Simulation summary

a 6-atom Nb cluster on bare β-Mo2N(001), lowest flat-lying form; GGA-PBEsol; shortest Nb-Nb distance within the cluster 2.49 Å; shortest distance to a surface N atom 2.01 Å; net Bader charge on the cluster 1.69 e; net Hirshfeld spin moment on the cluster 0.0 μB; adhesion energy against the free cluster frozen in this shape (positive if bound) 20.87 eV